| Formula | Case | Functional | Remark | Br-Ti bond distance [Å] | Smallest r(Br–Mo) to a substrate atom [Å] | Largest Br(adsorbate)–Mo(surface) bond distance [Å] | Vertical position with respect to the top non-H surface atom prior to adsorption [Å] |
|---|---|---|---|---|---|---|---|
| pristine molybdenum (110) substrate | Br atom (bonded to Ti, and to 2 Mo of the surface; one of 2 alike) of intact adsorbed TiBr4, adsorption density 0.89 nm⁻² | r²SCAN+rVV10 | partly dissociated, with a bond stretched by over 18%; at best metastable, as a reacted form is lower | 2.61 | 2.74 | 2.88 | 2.5 |